Calculated properties

trigonal In2Al4As5Sb (P3m1, #156) by MACE-MPA-0+D3(BJ) (machine-learned potential) -> E_f -0.3 eV/atom
tetragonal HfPt2Ni (I4/mmm, #139) by HSE06 -> E_f -1.0 eV/atom